| formula | case | theory | mean length of the bonds involved in the stretch [Å] | interatomic force constant along the bond axis, from the Cartesian Hessian [eV/Å²] |
|---|---|---|---|---|
| hydroxylated (101) face of α-cristobalite SiO2 with 4.9 OH nm⁻² present as single silanols | band of the O-H stretch of OH bonded to Si (one mode per cell) at the reacting site before the step O-SiMe3* + ZrCp(NMe2)3 → O-Zr(C5H5)(NMe2)2* + SiMe3(NMe2) (earlier: SiMe3(NMe2) binds at O-H and loses NMe2 as HNMe2), 1.6 nm² cell | r2SCAN+rVV10 | 0.963 | 48.9 |